{"compound": "ZnCd3O4", "space_group": "#215", "system": "neutral Zn-site vacancy, 32-atom cell, from the pure elements", "method": "MACE-MPA-0 (machine-learned potential)", "formation energy E_f [eV]": 4.87}
{"compound": "PtPBr", "space_group": "#156", "method": "DFT-LDA", "remark": "doubtful: it includes the strain energy of another functional's geometry", "ΔH_f [eV/atom]": -0.38}